Computed values

Compound	Symmetry	Case	Theory	Longest N–X distance (X = first-shell neighbor) [angstrom]	Strain along the (100) plane normal [%]
TaNb2CN2	#5	+3.6% equibiaxial strain in (100)	DFT (LDA)	2.314	-2.332
ordered W0.5Mo0.5N	#25	-2% equibiaxial strain in (100)	DFT (PBE)	2.189	1.489